Simulation summary

A Hf dopant on a La site complexed with a Hf dopant on a La site in A-type La2O3 (charge +1, spin 1/2, about C1 symmetry, nucleus: La with 7 O at 2.40 to 2.85 Å, 5.08 Å from the atom with the most spin) was studied in DD-PBE0 on HSE06 geometries (remark: this charge is never the stable one; the isotropic part lacks core polarization), where its isotropic part of the ¹³⁹La hyperfine tensor equals -11.9 MHz and its anisotropic ¹³⁹La hyperfine coupling constant b (A∥ = a + 2b) equals 3.15 MHz.